DFT results

At the r2SCAN+rVV10 level, a shorted capacitor of monoclinic (P21/c) Hf0.5Zr0.5O2 (001) between N-ended TiN(111) electrodes (8 cation planes thick, ordered alloy, clamped to the polar phase's lattice, twofold axis a along the polar phase's long axis, rock-salt TiN strained to fit the film, abrupt single-domain model) (remark: the same calculation in HSE06 missed its lab check; an electrode reconstructed) shows an electron injection barrier (average of top and bottom contacts) of 1.90 eV and a hole Schottky barrier φp (top and bottom interface average) of 2.44 eV.